Calculated properties

compound; symmetry; system; functional; formation energy [eV per atom]
PbSnCd2As2Sb2; C2; -; r2SCAN; -0.07
TiS3; Cmcm; 2D sheet, 1-layer-thick film; r²SCAN+D3(BJ); -1.19
PtCsF6; R-3m; -; r2SCAN; -1.93
Au4In3Sb; Pmm2; -; PBEsol; -0.18